DFT results

crystal	system	method	remark	dTS(C-I), breaking bond [Å]	ν‡ (magnitude of the imaginary frequency, fixed slab) [cm^-1]	Q_ads^TS (Bader, net) [e]	zero-point energy correction to the forward activation energy [eV]
CH3CH2I(ads) → C2H5(ads) + I(ads) on Ru(0001) at an O precoverage of 9.8 nm⁻²	in-plane cell area 1.02 nm²	rev-vdW-DF2	a structure isn't fully relaxed	3.53	90	0.22	-0.12